DFT results

Formula	Space group	Functional	Result
Sc5Sb	Cmmm, orthorhombic	r²SCAN	Sc 3d orbital occupancy per atom 1.9; occupied Sc 3d band center relative to the Fermi level -1.13 eV; Sb 5s orbital occupancy per atom 1.6; occupied Sb 5s band center relative to the Fermi level -10.25 eV; Sb 5p orbital occupancy per atom 4.0; occupied Sb 5p band center relative to the Fermi level -3.62 eV
AlYSi	P-6m2, hexagonal	r²SCAN	Y 4d orbital occupancy per atom 2.3; occupied Y 4d band center relative to the Fermi level -2.51 eV; Al 3p orbital occupancy per atom 2.2; occupied Al 3p band center relative to the Fermi level -4.04 eV; Si 3p orbital occupancy per atom 3.1; occupied Si 3p band center relative to the Fermi level -3.70 eV
SrGeAs2	I-42d, tetragonal	r²SCAN+rVV10	Ge 4s orbital occupancy per atom 1.3; centre of gravity of the occupied Ge 4s states with respect to the top of the valence band -10.25 eV; Ge 4p orbital occupancy per atom 2.5; As 4s orbital occupancy per atom 1.7; centre of gravity of the occupied As 4s states with respect to the top of the valence band -11.07 eV; As 4p orbital occupancy per atom 4.0
cubic thallium manganese chloride	-	r²SCAN+U+rVV10	Tl 6s orbital occupancy per atom 2.0; centre of gravity of the occupied Tl 6s states with respect to the top of the valence band -3.06 eV; Tl 6p orbital occupancy per atom 0.7; Mn 3d orbital occupancy per atom 5.2; centre of gravity of the occupied Mn 3d states with respect to the top of the valence band -2.36 eV; Cl 3p orbital occupancy per atom 5.6
Sr3Cu11	Immm	r²SCAN	Cu 3d orbital occupancy per atom 9.8; occupied Cu 3d band center relative to the Fermi level -3.00 eV
Mn2Zr3	C2/c, monoclinic	r²SCAN	Zr 4d orbital occupancy per atom 3.2; occupied Zr 4d band center relative to the Fermi level -1.65 eV; Mn 3d orbital occupancy per atom 5.6; occupied Mn 3d band center relative to the Fermi level -2.80 eV
K5BiO5	C2/c	r²SCAN	O 2p orbital occupancy per atom 5.1; centre of gravity of the occupied O 2p states with respect to the top of the valence band -0.94 eV
ZnPd14Rh	Amm2, orthorhombic	r²SCAN	Rh 4d orbital occupancy per atom 8.2; occupied Rh 4d band center relative to the Fermi level -2.39 eV; Pd 4d orbital occupancy per atom 9.3; occupied Pd 4d band center relative to the Fermi level -2.62 eV; Zn 3d orbital occupancy per atom 10; occupied Zn 3d band center relative to the Fermi level -6.94 eV
Mg8Ir	I4/mmm	r²SCAN	Ir 5d orbital occupancy per atom 8.8; occupied Ir 5d band center relative to the Fermi level -2.16 eV
Sc4PdGe3	Pmm2	r²SCAN	Sc 3d orbital occupancy per atom 1.8; occupied Sc 3d band center relative to the Fermi level -1.83 eV; Pd 4d orbital occupancy per atom 9.2; occupied Pd 4d band center relative to the Fermi level -3.66 eV; Ge 4s orbital occupancy per atom 1.4; occupied Ge 4s band center relative to the Fermi level -8.83 eV
LaRu2SiAs	I4mm	r²SCAN	Si 3p orbital occupancy per atom 2.6; occupied Si 3p band center relative to the Fermi level -3.67 eV; As 4s orbital occupancy per atom 1.5; occupied As 4s band center relative to the Fermi level -12.16 eV; As 4p orbital occupancy per atom 3.4; occupied As 4p band center relative to the Fermi level -4.47 eV
AlLaTe3	C2/m, monoclinic	r²SCAN+rVV10	Te 5p orbital occupancy per atom 4.5; centre of gravity of the occupied Te 5p states with respect to the top of the valence band -2.27 eV
KUP2O8	R-3, rhombohedral	r²SCAN+U	K 3p orbital occupancy per atom 6.0; centre of gravity of the occupied K 3p states with respect to the top of the valence band -10.99 eV; U 6d orbital occupancy per atom 1.5; centre of gravity of the occupied U 6d states with respect to the top of the valence band -4.51 eV; U 5f orbital occupancy per atom 2.5; centre of gravity of the occupied U 5f states with respect to the top of the valence band -1.47 eV
UK3F7	I4_1/a, tetragonal	r²SCAN+U	K 3p orbital occupancy per atom 6.0; centre of gravity of the occupied K 3p states with respect to the top of the valence band -12.91 eV; U 6d orbital occupancy per atom 1.2; centre of gravity of the occupied U 6d states with respect to the top of the valence band -5.42 eV; U 5f orbital occupancy per atom 2.6; centre of gravity of the occupied U 5f states with respect to the top of the valence band -1.10 eV
WO5Se	Cc, monoclinic	r²SCAN	W 5d orbital occupancy per atom 3.1; centre of gravity of the occupied W 5d states with respect to the top of the valence band -4.25 eV; Se 4p orbital occupancy per atom 2.0; centre of gravity of the occupied Se 4p states with respect to the top of the valence band -4.80 eV; O 2p orbital occupancy per atom 4.8; centre of gravity of the occupied O 2p states with respect to the top of the valence band -2.65 eV
Li2Cs2GeO4	P-1, triclinic	r²SCAN	O 2p orbital occupancy per atom 5.2; centre of gravity of the occupied O 2p states with respect to the top of the valence band -1.37 eV
Sn4In4Sr3	Immm, orthorhombic	r²SCAN	In 5s orbital occupancy per atom 1.4; occupied In 5s band center relative to the Fermi level -5.14 eV; In 5p orbital occupancy per atom 2.0; occupied In 5p band center relative to the Fermi level -3.40 eV; Sn 5s orbital occupancy per atom 1.5; occupied Sn 5s band center relative to the Fermi level -7.22 eV
Tl3Eu	Pm-3m, cubic	r²SCAN	Eu 5d orbital occupancy per atom 1.8; occupied Eu 5d band center relative to the Fermi level -2.85 eV; Eu 4f orbital occupancy per atom 6.8; occupied Eu 4f band center relative to the Fermi level -0.50 eV; Tl 6s orbital occupancy per atom 1.4; occupied Tl 6s band center relative to the Fermi level -6.19 eV
Mn2VO4(OH)	Pnma	r²SCAN+U	Mn 3d orbital occupancy per atom 5.1; centre of gravity of the occupied Mn 3d states with respect to the top of the valence band -2.87 eV; V 3d orbital occupancy per atom 2.9; centre of gravity of the occupied V 3d states with respect to the top of the valence band -4.81 eV; O 2p orbital occupancy per atom 5.0; centre of gravity of the occupied O 2p states with respect to the top of the valence band -4.19 eV
BaZnSe2O6	P2_1/c, monoclinic	r²SCAN	Ba 5p orbital occupancy per atom 6.0; centre of gravity of the occupied Ba 5p states with respect to the top of the valence band -10.17 eV; Zn 3d orbital occupancy per atom 9.9; centre of gravity of the occupied Zn 3d states with respect to the top of the valence band -4.32 eV; Se 4p orbital occupancy per atom 2.2; centre of gravity of the occupied Se 4p states with respect to the top of the valence band -4.65 eV
CrZnBaF7	P2_1/c, monoclinic	r²SCAN+U	Ba 5p orbital occupancy per atom 6.0; centre of gravity of the occupied Ba 5p states with respect to the top of the valence band -10.13 eV; Zn 3d orbital occupancy per atom 10; centre of gravity of the occupied Zn 3d states with respect to the top of the valence band -3.81 eV; Cr 3d orbital occupancy per atom 3.9; centre of gravity of the occupied Cr 3d states with respect to the top of the valence band -1.98 eV
Bi2Ca4O	P2_1/m, monoclinic	r²SCAN+rVV10	Bi 6s orbital occupancy per atom 1.8; centre of gravity of the occupied Bi 6s states with respect to the top of the valence band -10.03 eV; Bi 6p orbital occupancy per atom 4.9; centre of gravity of the occupied Bi 6p states with respect to the top of the valence band -1.43 eV; O 2p orbital occupancy per atom 5.4; centre of gravity of the occupied O 2p states with respect to the top of the valence band -3.91 eV
ScY2Te3	Immm, orthorhombic	r²SCAN+rVV10	Y 4d orbital occupancy per atom 2.3; Sc 3d orbital occupancy per atom 2.0; occupied Sc 3d band center relative to the Fermi level -2.68 eV; Te 5s orbital occupancy per atom 1.6; occupied Te 5s band center relative to the Fermi level -12.98 eV; Te 5p orbital occupancy per atom 4.6
CsMn2SnBr8	P-3	r²SCAN+U+rVV10	Cs 5p orbital occupancy per atom 6.0; centre of gravity of the occupied Cs 5p states with respect to the top of the valence band -7.39 eV; Mn 3d orbital occupancy per atom 5.2; centre of gravity of the occupied Mn 3d states with respect to the top of the valence band -3.71 eV; Sn 5s orbital occupancy per atom 1.6; centre of gravity of the occupied Sn 5s states with respect to the top of the valence band -6.12 eV